First-principles data

HSE predicts that the (10-10) facet of RhAuO2 [No. 194] (13.3 Å slab) has an electron affinity of 4.25 eV. LDA gives the point defect Bi(Sb)^0 (site 1 of 2) in Y6As2Sb3Bi [No. 2] (36-atom cell, μi = μi(pure element)) (remark: doubtful: it includes the strain energy of another functional's geometry) a formation energy of 0.40 eV. r2SCAN-L predicts that B2CV6 [R-3] has a volume of 11.2 Å³/atom. r2SCAN+D3(BJ) gives the (010) facet of CuGeNO [No. 26] (13.5 Å slab) (remark: doubtful: it includes the strain energy of another functional's geometry) a surface energy of 1.62 J/m2. GGA-PBEsol gives the (100) facet of Sn2GaIn6 [No. 12] (12.4 Å slab) a mean distance to the nearest neighbour of 3.110 Å, a distance between the film's outermost nuclei of 10.62 Å and a shortest distance between two atoms of 3.002 Å. GGA-PBEsol predicts that the (100) facet of Mo5Ta3 [No. 139] (4.5 Å slab) (remark: doubtful) has a density of states within about 0.2 eV of the Fermi level of 1.253 states/eV per atom. vdW-DF-cx predicts that the (100) facet of PdLaGeP [No. 129] (6.2 Å slab) has a work function of 3.48 eV. LDA gives the point defect V(P)^0 (site 1 of 2) in ordered K0.5Na0.5MgP [No. 99] (supercell size: 24 atoms) (remark: doubtful: the moment doesn't fit the electron count, so bands are partly filled on this k-mesh) a net spin moment of the cell of 0.685 μB and a largest spin moment on one atom of 0.025 μB. HISS gives a (110)-oriented film of RuV (thickness of about 13 Å, with substitution of the outermost Ru by Pt) a work function of 4.84 eV. GGA-PBEsol predicts that the point defect N(C) (next to 3 Nb and 1 Si) in Nb2TaSiC4 [No. 156] (on 1 of 16 sublattice sites) has a density of states within about 0.4 eV of the Fermi level of 0.428 states/eV per atom. r²SCAN gives the (001) facet of Zn5Cu4Ba2 [No. 12] (6.2 Å slab) a mean distance to the nearest neighbour of 2.589 Å, a distance between the film's outermost nuclei of 5.543 Å and a shortest distance between two atoms of 2.365 Å. HSE predicts that Pt3Cs6CP5 [No. 1] (pair in the middle configuration) has a calculated widest gap near the Fermi level of 1.256 eV, a calculated gap between filled and empty levels of 1.256 eV and an interaction energy of the pair (negative for attraction) of -0.484 eV.